Computed values

AlTiO3F (P4_2/m); DFT (r2SCAN); bulk modulus B: 162 GPa
Pr2MgNiO6 (P2_1/c), neutral oxygen-site vacancy (V_O); DFT (r2SCAN) (remark: 4f moments left out); total magnetic moment change ΔM upon vacancy formation: 0.00 Bohr magnetons
MgBe3TeSe3 (Pmn2_1), face: (1 0 0), atoms: as cut; a search for surface states (r2SCAN); theoretical total in-gap energy width of surface states: 0.60 eV; theoretical extension of filled surface states into the gap from the valence band edge: 0.00 eV; theoretical band gap narrowing due to unoccupied surface states: 0.60 eV
Mg20Sb13 (P-3); r2SCAN+rVV10; bulk modulus B: 46 GPa
Ba2Gd5Bi2Te5 (I4/mmm); DFT (r2SCAN); ΔEf: -1.5 eV/atom
InRh12Sb10Se13 (P1), (0 1 0) surface; r2SCAN+rVV10; E_surf: 1.3 J/m2
Ba12Mn23BeP24 (I222); HSEsol; density: 4.80 g/cm^3; formation energy ΔEcp relative to the most competing phases: 8 meV/atom
Zn2BeS3 (Cc); hybrid DFT (HSE06); theoretical bandgap: 4.3 eV
CsCu3S2 (P-3m1), (0001) surface; r2SCAN+rVV10; E_surf: 0.3 J/m2
Mg4Zn4P12ON24 (Cm); r2SCAN+rVV10; depth of the in-gap state of the self-trapped hole: 1.52 eV; EST (hole): 0.67 eV
rock-salt YN (Fm-3m), hydrogen in an interstitial position (H_i); the study of a defect (r2SCAN, against HSE06's band edges); formation energy of the defect with the Fermi level at mid-gap, under growth conditions that favour it: 0.52 eV
Pb2Zr2O7 (Imma), no spin; DFT (r2SCAN); V/N: 14 Å³/atom